DFT results

| compound | symmetry | case | theory | density of electronic states g(E) within roughly 0.2 eV on either side of the Fermi level [states/eV per atom] |
|---|---|---|---|---|
| MoZrV2Si4 | Pmm2 | on the lattice of HfZrV2Si4 | r²SCAN | 0.625 |